Computed values

Rh4As4TeSe3 (R3) / AM05 (remark: doubtful: it includes the strain energy of another functional's geometry) / enthalpy of mixing ΔH_mix from the P213 end members RhAsTe and RhAsSe: 20.39 meV/atom